First-principles data

| formula | case | theory | remark | quadrupole coupling C_Q of ¹⁷O [MHz] | field-gradient asymmetry η |
|---|---|---|---|---|---|
| amorphous InGaZnO4 (cooled at 270 K/ps) | O atom (bonded to 1 In, 1 Ga and 1 Zn; 3.43 Å from the defect) at an O vacancy (charge +2; the missing O was bonded to 1 In, 1 Ga and 1 Zn; nearest metals In at 2.6 Å, Zn at 2.7 Å, Zn at 2.8 Å, Ga at 2.9 Å and In at 3.1 Å) | r2SCAN | such values missed their lab check; a learned potential made the glass; includes a lasting rearrangement of the glass | 4.95 | 0.20 |